First-principles data

Ir(PF3)4 adsorbed on Ir(111) with an P precoverage of 5.0 nm⁻², 1.61 nm² surface supercell | rev-vdW-DF2 | net Bader charge of the adsorbate: 0.12 e | ΔΦ (after minus before adsorption): -0.58 eV | wavenumber of the stiffest harmonic adsorbate mode: 880 cm^-1
SiH2CH3 on Si-terminated TaSi2(10-12) with 7.9 preadsorbed CH3O per nm², 1.53 nm² surface supercell | rev-vdW-DF2 (remark: the surface itself rearranges; the layer rearranges into a higher form than its reference, and a lower one may exist; an adsorbed state may be short-lived; the layer has a lower arrangement that the search missed; the search may have missed a lower arrangement of the layer; may include a further rebuilding of the surface) | net Bader charge of the adsorbate: -0.25 e | ΔΦ (after minus before adsorption): 0.05 eV | wavenumber of the stiffest harmonic adsorbate mode: 3076 cm^-1
SiH2I2 on Si-terminated NbSi2(10-12) with 3.9 preadsorbed N(CH3)2 per nm², 1.53 nm² surface supercell | rev-vdW-DF2 (remark: an adsorbed state may be short-lived; it may split as it lands) | net Bader charge of the adsorbate: 0.01 e | ΔΦ (after minus before adsorption): 0.11 eV | wavenumber of the stiffest harmonic adsorbate mode: 2192 cm^-1
SiH3N(CH3)2 on Si-terminated Mo3Si(110) with 3.7 preadsorbed PF3 per nm², 1.35 nm² surface supercell | rev-vdW-DF2 (remark: the layer rearranges into a higher form than its reference, and a lower one may exist) | net Bader charge of the adsorbate: -0.39 e | ΔΦ (after minus before adsorption): -0.63 eV | wavenumber of the stiffest harmonic adsorbate mode: 3086 cm^-1
Cl adatom on CH3-precovered, Si-terminated CoSi2(111) (5.4 CH3 per nm²), 1.12 nm² surface supercell | rev-vdW-DF2 (remark: the surface itself rearranges; the layer rearranges into a lower form than its reference) | net Bader charge of the adsorbate: -0.74 e | ΔΦ (after minus before adsorption): 0.26 eV | wavenumber of the stiffest harmonic adsorbate mode: 285 cm^-1
HNMe2 adsorbed on diamond(111), with one H on each top C atom, adsorbed without dissociation, 1.14/nm² | r²SCAN+rVV10 | net Bader charge of the adsorbate: 0.00 e | vacuum-level change caused by the adsorbate: -0.43 eV
Ni(EtCp)2 adsorbed on Ni/Si-terminated NiSi(111) precovered with 3.9 CH3 per nm², 1.54 nm² cell | rev-vdW-DF2 | net Bader charge of the adsorbate: -1.02 e | ΔΦ (after minus before adsorption): -0.16 eV | wavenumber of the stiffest harmonic adsorbate mode: 3153 cm^-1
Hf(NH3)F2 adsorbed on Hf/N-terminated HfN(100) | rev-vdW-DF2 (remark: some starts fell apart, so it may be short-lived) | net Bader charge of the adsorbate: -0.26 e | ΔWF on adsorption, 1.03 nm² per adsorbate: -0.91 eV | wavenumber of the stiffest harmonic adsorbate mode: 3439 cm^-1
CH2CH(CH2)NH adsorbed on Al-terminated NiAl(100) | rev-vdW-DF2 | net Bader charge of the adsorbate: -2.27 e | ΔWF on adsorption, 1.0 nm² per adsorbate: -0.30 eV | wavenumber of the stiffest harmonic adsorbate mode: 3337 cm^-1
SiF2I/HfSi(210) (Si termination, lattice parameters b < c < a) | rev-vdW-DF2 | net Bader charge of the adsorbate: -0.77 e | ΔWF on adsorption, 1.07 nm² per adsorbate: 0.50 eV | wavenumber of the stiffest harmonic adsorbate mode: 817 cm^-1
atomic Cl adsorbed on Si-terminated tetragonal WSi2(112) precovered with 9.6 F per nm², 1.24 nm² cell | rev-vdW-DF2 (remark: the surface itself rearranges; the layer rearranges into a higher form than its reference, and a lower one may exist; may include a further rebuilding of the surface) | net Bader charge of the adsorbate: -0.64 e | ΔΦ (after minus before adsorption): 0.12 eV | wavenumber of the stiffest harmonic adsorbate mode: 222 cm^-1
octafluorocyclobutane adsorbed on hydroxylated wurtzite ZnO(0001), with 5.6 bridging OH per nm², adsorbed without dissociation, 0.92/nm² | r²SCAN+rVV10 (remark: the slab has an unscreened polarization field) | net Bader charge of the adsorbate: -0.07 e | vacuum-level change caused by the adsorbate: 0.04 eV
HI adsorbed on Ru(0001) precovered with 5.9 C2H5 per nm², 1.02 nm² cell | rev-vdW-DF2 | net Bader charge of the adsorbate: -0.03 e | ΔΦ (after minus before adsorption): 0.34 eV | wavenumber of the stiffest harmonic adsorbate mode: 2002 cm^-1
SiH(NMe2)3 adsorbed on Si(111), with one Cl on each top Si atom, adsorbed without dissociation, 0.87/nm² | r²SCAN+rVV10 (remark: the gap nearly closes, so it's sensitive to the cell and method) | net Bader charge of the adsorbate: 0.02 e | vacuum-level change caused by the adsorbate: 0.10 eV
adsorbed PCH3 on θ-CuAl2(101) with mixed Al/Cu termination | rev-vdW-DF2 | net Bader charge of the adsorbate: -1.04 e | ΔWF on adsorption, 1.41 nm² per adsorbate: -0.31 eV | wavenumber of the stiffest harmonic adsorbate mode: 3042 cm^-1
F2 adsorbed on amorphous HfO2 with 6.7 F per nm², coverage 0.84 per nm², intact | r²SCAN+rVV10 (remark: partly dissociated, with a bond stretched by over 18%; one small patch, and a learned potential made the glass; the surface is metastable, as it has a lower form; at best metastable, as a reacted form is lower in r2SCAN+rVV10) | net Bader charge of the adsorbate: -0.45 e | vacuum-level change caused by the adsorbate: 0.35 eV